DFT results

Zr$_{5}$Ge$_{3}$C (space group P6$_{3}$/mcm) by DFT (r2SCAN) -> mass per unit volume 7.11 g/cm³, formation energy with respect to competing phases -19 meV per atom, cohesive energy per atom 6.26 eV/atom, total density of states (TDOS) at E$_{F}$ 0.58 per eV per atom
KLiAl$_{2}$S$_{4}$ (space group P2$_{1}$) by r2SCAN+rVV10 -> mass per unit volume 2.07 g/cm³, formation energy with respect to competing phases 87 meV per atom, cohesive energy per atom 4.21 eV/atom
CsIr2SbAs (space group P4/nmm) by DFT (r2SCAN) -> magnetic moment per atom 0.00 μB per atom
iron difluoride (space group Fm-3m) by DFT (PBE) -> E$_{form}$ -1.78 eV/atom [observed: FeF2 (P42/mnm): formation enthalpy = -711.3 kJ/mol (298 K)]
Li$_{2}$HfN$_{2}$ (space group P-3m1) by DFT (r2SCAN) -> bulk modulus 146 GPa
Cs$_{4}$Pb$_{9}$ (space group I4mm) by DFT (r2SCAN) -> mass per unit volume 6.41 g/cm³, formation energy with respect to competing phases 18 meV per atom, cohesive energy per atom 2.47 eV/atom
SrMnSi$_{2}$O$_{6}$ (space group C2) by r2SCAN+U -> magnetic moment per atom 0.00 μB per atom
LaPdSi (space group P6$_{3}$/mmc) by DFT (PBE) -> mass per unit volume 6.69 g/cm³, formation energy with respect to competing phases 27 meV per atom, cohesive energy per atom 5.08 eV/atom, total density of states (TDOS) at E$_{F}$ 0.90 per eV per atom
beryllium dichloride (space group P-43n) by r2SCAN0 -> calculated E$_{g}$ 9.14 eV
RbNbTeO6 (space group Imma) by an optimally tuned hybrid with spin-orbit coupling -> calculated E$_{g}$ 4.65 eV
RbMnCoH$_{6}$ (space group Imma) by DFT (r2SCAN) -> volume 9.8 Å^3/atom
Cu2HfCl4F2 (space group Fmmm) by r2SCAN+rVV10 -> G 14 GPa, Young's modulus E 36 GPa